{"compound": "amorphous Si40O70 (SiOₓ, x = 1.75)", "system": "reaction Si-Si + HCl → Si-Cl + H-Si of one molecule with one Si-Si bond, at one 2.35 Å bond picked for a low transition state, with the attacked Si bonded to 3 O and 1 Si, and the leaving Si to 3 O and 1 Si at angles of 105°, 112° and 116° to the bond, with the molecule beside it, before it reacts", "method": "r2SCAN+rVV10", "remark": "the glass is a bond-switching model", "internuclear distance r(Si–Si), attacked atom to leaving atom [Å]": 2.35, "distance between the attacked Si and the Cl of the molecule [Å]": 4.06, "r(Cl_mol···H_transferred) [Å]": 1.29, "Si(leaving)–H(transferred) distance [Å]": 5.39}
{"compound": "a-Si:H supercell of composition H12Si108 (hydrogen atomic fraction 10%)", "system": "reaction Si-Si + CH3OH → Si-OCH3 + H-Si of one molecule with one Si-Si bond, at one 2.29 Å bond picked as typical, with the attacked Si bonded to 2 H and 2 Si, and the leaving Si to 4 Si at angles of 101°, 103° and 132° to the bond, with the molecule beside it, before it reacts", "method": "r2SCAN+rVV10", "remark": "a learned potential made the glass", "internuclear distance r(Si–Si), attacked atom to leaving atom [Å]": 2.31, "distance between the attacked Si and the O of the molecule [Å]": 2.61, "r(O_mol···H_transferred) [Å]": 0.97, "Si(leaving)–H(transferred) distance [Å]": 3.32}